Computed values

1. α-quartz SiO2 [P3221], vacancy of O, net spin 0 μB at charge 0 and 1 μB at charge -1: HSE06 (remark: the same atoms are lower as another defect; such values missed their lab check) ΔE_rel at q = 0, initial geometry q = -1 1.93 eV, mean number of phonons emitted (Huang–Rhys factor) on relaxing in charge state 0 from the charge -1 geometry 62, energy of the effective phonon mode at charge 0, 1D configuration coordinate for the 0/-1 transition 27 meV, energy of the effective phonon mode at charge -1, 1D configuration coordinate for the 0/-1 transition 29 meV, emission linewidth at 0 K for hole capture by the -1 charge state 0.67 eV
2. zinc-blende InP [F-43m], gold on the indium site (AuIn), M_tot = 2 μ_B at q = 0, M_tot = 1 μ_B at q = -1: HSE06 (remark: the spin is unsure; such values missed their lab check) ΔE_rel at q = 0, initial geometry q = -1 0.14 eV, mean number of phonons emitted (Huang–Rhys factor) on relaxing in charge state 0 from the charge -1 geometry 11, energy of the effective phonon mode at charge 0, 1D configuration coordinate for the 0/-1 transition 11 meV, ΔE_rel at q = -1, initial geometry q = 0 0.14 eV, mean number of phonons emitted (Huang–Rhys factor) on relaxing in charge state -1 from the charge 0 geometry 11, energy of the effective phonon mode at charge -1, 1D configuration coordinate for the 0/-1 transition 11 meV
3. c-Si, antimony-chlorine pair (Sb_{Si}–Cl_{i}), M_tot = 0 μ_B at q = +2, M_tot = 1 μ_B at q = +1: HISS (remark: one charge is never the lowest (negative U); the pair isn't bound at some charges; from an extrapolated curve; such values missed their lab check) ΔE_rel at q = +1, initial geometry q = +2 0.17 eV, mean number of phonons emitted (Huang–Rhys factor) on relaxing in charge state +1 from the charge +2 geometry 9.8
4. 4H-SiC [P63mc], Rh on Si's site, on the hexagonal site of Si, net spin 0 μB at charge +1 and 1 μB at charge 0: HSE06 (remark: such values missed their lab check) ΔE_rel at q = +1, initial geometry q = 0 0.32 eV, mean number of phonons emitted (Huang–Rhys factor) on relaxing in charge state +1 from the charge 0 geometry 4.6, energy of the effective phonon mode at charge +1, 1D configuration coordinate for the +1/0 transition 59 meV, ΔE_rel at q = 0, initial geometry q = +1 0.33 eV, mean number of phonons emitted (Huang–Rhys factor) on relaxing in charge state 0 from the charge +1 geometry 4.7, energy of the effective phonon mode at charge 0, 1D configuration coordinate for the +1/0 transition 60 meV
5. β-N4Si3, silicon-vacancy pair (SiN–VN), N sites: CN = 3 to Si, d_avg = 1.74 Å, and CN = 3 to Si, d_avg = 1.74 Å, M = 0 μB (q = -2), 1 μB (q = -3): HISS (remark: such values missed their lab check) ΔE_rel at q = -2, initial geometry q = -3 0.83 eV, mean number of phonons emitted (Huang–Rhys factor) on relaxing in charge state -2 from the charge -3 geometry 15, energy of the effective phonon mode at charge -2, 1D configuration coordinate for the -2/-3 transition 46 meV, ΔE_rel at q = -3, initial geometry q = -2 0.78 eV, mean number of phonons emitted (Huang–Rhys factor) on relaxing in charge state -3 from the charge -2 geometry 14, energy of the effective phonon mode at charge -3, 1D configuration coordinate for the -2/-3 transition 45 meV
6. α-Al2O3, interstitial ruthenium (Ru_{i}), M_tot = 2 μ_B at q = +4, M_tot = 1 μ_B at q = +3: HISS (remark: the same atoms are lower as another defect; it has rearranged away from the named sites; an unsure charge correction; such values missed their lab check) ΔE_rel at q = +4, initial geometry q = +3 1.10 eV, mean number of phonons emitted (Huang–Rhys factor) on relaxing in charge state +4 from the charge +3 geometry 14, energy of the effective phonon mode at charge +4, 1D configuration coordinate for the +4/+3 transition 67 meV, ΔE_rel at q = +3, initial geometry q = +4 1.17 eV, mean number of phonons emitted (Huang–Rhys factor) on relaxing in charge state +3 from the charge +4 geometry 15, energy of the effective phonon mode at charge +3, 1D configuration coordinate for the +4/+3 transition 70 meV
7. m-HfO2, phosphorus on the oxygen site (PO), on O bonded to 3 Hf at 2.08 Å on average, magnetization 0 μB per cell at charge +1 and 1 μB per cell at charge 0: HSE06 (remark: it has rearranged away from the named sites; a lower electronic state was found; one charge is never the lowest (negative U); such values missed their lab check) ΔE_rel at q = +1, initial geometry q = 0 2.16 eV, mean number of phonons emitted (Huang–Rhys factor) on relaxing in charge state +1 from the charge 0 geometry 46, energy of the effective phonon mode at charge +1, 1D configuration coordinate for the +1/0 transition 44 meV, ΔE_rel at q = 0, initial geometry q = +1 1.78 eV, mean number of phonons emitted (Huang–Rhys factor) on relaxing in charge state 0 from the charge +1 geometry 67, energy of the effective phonon mode at charge 0, 1D configuration coordinate for the +1/0 transition 23 meV
8. InGaZnO4 [P2/m], P on O's site, with its cations ordered, on the O site with 2 Ga + 2 Zn neighbours at a mean 2.03 Å, net spin 0 μB at charge +1 and 1 μB at charge 0, in a metastable form at charge +1: HSE06 (remark: one charge is never the lowest (negative U); from an extrapolated curve; such values missed their lab check) ΔE_rel at q = 0, initial geometry q = +1 2.51 eV
9. α-GaN, germanium on the nitrogen site (GeN), overall spin moment 0 μB when the defect charge is +5, 1 μB when it is +4, metastable arrangement when it is +5: HISS (remark: it has rearranged away from the named sites; the same atoms are lower as another defect; one charge is never the lowest (negative U); an unsure charge correction; such values missed their lab check) ΔE_rel at q = +5, initial geometry q = +4 0.70 eV, mean number of phonons emitted (Huang–Rhys factor) on relaxing in charge state +5 from the charge +4 geometry 22, energy of the effective phonon mode at charge +5, 1D configuration coordinate for the +5/+4 transition 28 meV, ΔE_rel at q = +4, initial geometry q = +5 0.74 eV, mean number of phonons emitted (Huang–Rhys factor) on relaxing in charge state +4 from the charge +5 geometry 21, energy of the effective phonon mode at charge +4, 1D configuration coordinate for the +5/+4 transition 30 meV
10. bixbyite In2O3 [Ia-3], oxygen vacancy (VO), M_tot = 0 μ_B at q = +2, M_tot = 1 μ_B at q = +1: DD-r²SCAN (remark: such values missed their lab check) ΔE_rel at q = +2, initial geometry q = +1 0.73 eV, mean number of phonons emitted (Huang–Rhys factor) on relaxing in charge state +2 from the charge +1 geometry 24, energy of the effective phonon mode at charge +2, 1D configuration coordinate for the +2/+1 transition 24 meV, energy of the effective phonon mode at charge +1, 1D configuration coordinate for the +2/+1 transition 20 meV
11. wurtzite AlN, interstitial hydrogen (H_{i}), overall spin moment 0 μB when the defect charge is +1, 1 μB when it is 0, metastable arrangement when it is 0: HSE06 (remark: one charge is never the lowest (negative U); from an extrapolated curve; such values missed their lab check) ΔE_rel at q = 0, initial geometry q = +1 1.37 eV, mean number of phonons emitted (Huang–Rhys factor) on relaxing in charge state 0 from the charge +1 geometry 32
12. cubic diamond (C), substitutional fluorine (FC), M_tot = 0 μ_B at q = +1, M_tot = 1 μ_B at q = 0: r2SCAN (remark: such values missed their lab check) ΔE_rel at q = +1, initial geometry q = 0 0.12 eV, mean number of phonons emitted (Huang–Rhys factor) on relaxing in charge state +1 from the charge 0 geometry 1.9, energy of the effective phonon mode at charge +1, 1D configuration coordinate for the +1/0 transition 61 meV, ΔE_rel at q = 0, initial geometry q = +1 0.14 eV, mean number of phonons emitted (Huang–Rhys factor) on relaxing in charge state 0 from the charge +1 geometry 1.9, energy of the effective phonon mode at charge 0, 1D configuration coordinate for the +1/0 transition 73 meV